DFT results

a-HfO2 (6.7 OH/nm²), tetrakis(dimethylamido)hafnium adsorbed on a full inhibitor layer of (dimethylamino)dimethyl(3,3,3-trifluoropropyl)silane (bound by SiMe2(C2H4CF3)(NMe2) + H* → SiC5H10F3* + C2H7N; 1.7 per nm²), lateral cell area: 1.19 nm² by HSE06-D3(BJ)//r2SCAN+rVV10 (remark: not checked against measurements; one patch of a glass that a learned potential made) -> ΔE_ads for the molecularly adsorbed state (negative = stable) -0.85 eV
TiN(111) capped with a complete NH layer in place of the next N layer, reaction N-H* + RuCp2 → N-Ru(C5H5)* + CpH (RuCp2 = bis(cyclopentadienyl)ruthenium), lateral cell area: 0.93 nm² by RPBE//r2SCAN+rVV10 (remark: not checked against measurements; the gaseous product is hardly bound there) -> adsorbed-product state energy with respect to the isolated reactants 3.24 eV
bare W(110), reaction HfCp2Cl2 → C10H9Cl2Hf* + H* (by C-H scission; HfCp2Cl2 = dichlorobis(cyclopentadienyl)hafnium) at a full inhibitor layer of aniline (bound by aniline → C6H6N* + ½ H2; 2.7 per nm²), less one molecule per cell,, 1.48 nm² cell, gas at 10 Pa by transition-state theory on optB88-vdW//r2SCAN+rVV10 (remark: not checked against measurements; assumes that the H is carried off; with estimated vibrations) -> lg(r_net / s⁻¹) per site, competing pathways excluded, T = 150 °C 4.1, lg(r_net / s⁻¹) per site, competing pathways excluded, T = 250 °C 4.1, lg(r_net / s⁻¹) per site, competing pathways excluded, T = 350 °C 3.9
α-cristobalite SiO2(101) with 4.9 NH2 per nm², reaction N-H* + HfCp(NMe2)3 → N-Hf(NMe2)3* + CpH (HfCp(NMe2)3 = (cyclopentadienyl)tris(dimethylamido)hafnium), 1.63 nm² cell by r2SCAN+rVV10 (remark: this method missed its lab check on barriers; a higher saddle may lie on the way; a lower path may exist; the slab has a lower form; the surface is metastable, as it has a lower form) -> ETS − EIS, with the adsorbed state as initial state (IS) 1.70 eV, ETS − E(separated reactants) 0.79 eV